Simulation summary

Compound; Space group; Functional; Highest Γ-point phonon frequency of the simulation cell [cm^-1]
monoclinic ordered Hg0.75Mg0.25S0.25Se0.75; Pm; r2SCAN; 319.6